DFT results

1. monoclinic HfO2 (P21/c), Sr on Hf's site next to Ta on Hf's site, in its lowest form at each charge: DFT (r2SCAN) (remark: the supercell may bias an open shell's anisotropy; not checked against measurements) linear strain dependence of the formation energy under in-plane biaxial tension on (001), defect charge -2, Fermi level pinned at the valence band edge -277 meV/%, rate of change of formation energy with axial tensile strain, stress applied along [100] only, charge -2, electron chemical potential at the valence band maximum -156 meV/%
2. α-aluminum oxide (R-3c), La-for-Al substitution neighboring an Y-for-Al substitution, minimum-energy configuration at every charge state: DFT (r2SCAN) (remark: the supercell may bias an open shell's anisotropy; not checked against measurements) linear strain dependence of the formation energy under in-plane biaxial tension on (001), defect charge +2, Fermi level pinned at the valence band edge -841 meV/%, strain sensitivity of the defect formation energy under [100] uniaxial tensile stress, signed minimum over orientations (q = +2, Fermi level at VBM) -318 meV/%, formation energy change per unit tensile strain under [100] uniaxial stress, highest value over orientations, q = +2, EF at the valence band maximum -273 meV/%